## tetragonal YTaGe [P4/nmm, No. 129], (100) facet, 10.0 Å film
r²SCAN+SOC results
E_vac − E_F: 3.76 eV

## trigonal SrAgCu₂Sb₂ [P3̄m1, No. 164], (101̄0) facet, 11.4 Å film
GGA-PBEsol results
E_vac − E_F: 4.49 eV

## tetragonal YMn₂Si₂ [I4/mmm, No. 139], (100) facet, 5.8 Å film
HSE12 results
remark: doubtful
E_vac − E_F: 4.00 eV

## beta-Nb₂C [P3̄1m, No. 162], (101̄0) facet, 10.9 Å film
rev-vdW-DF2 results
E_vac − E_F: 3.93 eV

## rhombohedral Sc₄NiCu₂Ga [R3̄m, No. 166], (112̄0) facet, 4.5 Å film
HSE06 hybrid DFT results
E_vac − E_F: 3.51 eV

## tetragonal Ba₈Ca [I4/mmm, No. 139], (001) facet, 9.4 Å film
r2SCAN meta-GGA results
E_vac − E_F: 2.28 eV

## hexagonal ZrZn₃ [P6₃/mmc, No. 194], (0001) facet, 4.3 Å film
GGA-PBEsol results
E_vac − E_F: 4.39 eV

## Sc₂GaSn₃, (001)-cut slab, about 8 Å thick (on the ordered crystal's own axes), with Ge for the outermost Sn
DFT-LDA results
E_vac − E_F: 4.30 eV

## tetragonal YPd₇Si₂ [I4/mmm, No. 139], (100) facet, 4.0 Å film
r²SCAN+D3(BJ) results
E_vac − E_F: 4.21 eV

## CuFeSb, (112̄0)-cut slab, about 8 Å thick, with Ag for the outermost Cu
HSE06 hybrid DFT results
remark: doubtful
E_vac − E_F: 4.43 eV

## CsCl-type ScAu, (110) facet, 9.5 Å film
r2SCAN meta-GGA results
E_vac − E_F: 3.73 eV

## LuFe2Si2 [I4/mmm], (100) surface, 7.7 Å film
r2SCAN meta-GGA results
remark: doubtful
E_vac − E_F: 4.47 eV

## tetragonal Ti₂ZnSn [I4/mmm, No. 139], (100) facet, 8.0 Å film
rVV10 results
E_vac − E_F: 4.24 eV

## rhombohedral Mg₄RhPd₂Au [R3̄m, No. 166], (112̄0) facet, 11.1 Å film
MS-B86bl results
E_vac − E_F: 4.09 eV

## MnNi4Ge [C2/m], (100) surface, 15.0 Å film
HSE06 hybrid DFT results
E_vac − E_F: 3.93 eV

## rhombohedral MoGeO₂ [R3̄m, No. 166], (112̄0) facet, 4.2 Å film
r²SCAN+rVV10 results
E_vac − E_F: 3.84 eV

## tetragonal CaLa₂Cu₂O₆ [I4/mmm, No. 139], (101) facet, 7.4 Å film
HSE06 hybrid DFT results
E_vac − E_F: 4.53 eV

## trigonal FeCo₈Ni₃ [P3̄1m, No. 162], (101̄0) facet, 3.7 Å film
GGA-PBEsol results
E_vac − E_F: 4.60 eV

## YAuCuIn [F-43m], (110) surface, 9.5 Å film
GGA-PBEsol results
E_vac − E_F: 3.80 eV

## orthorhombic ordered LaHf₀.₅Zr₀.₅Pt [Ibam, No. 72], (001) facet, 7.0 Å film
HISS results
E_vac − E_F: 3.09 eV

## FeCoSb4 [P2/m], (110) surface, 5.6 Å film
DFT-LDA results
E_vac − E_F: 4.37 eV

## trigonal Fe₂Co₃Ga [P3̄m1, No. 164], (101̄0) facet, 3.4 Å film
r2SCAN meta-GGA results
E_vac − E_F: 4.29 eV

## Zr2NiSi2 [C2/m], (010) surface, 7.7 Å film
DFT-LDA results
E_vac − E_F: 4.34 eV

## NiCuIn₄, (101)-cut slab, about 7 Å thick ({111} on the underlying cubic axes), with Au for the outermost In
optPBE-vdW results
E_vac − E_F: 4.96 eV